Within B3LYP, Cu2GaAlSe2S2 [C2] is found to have a total magnetic moment per atom of 0.00 μ_B/atom.

Within r²SCAN, USi3 [Pm-3m] is found to have a total magnetic moment per atom of 0.00 μ_B/atom.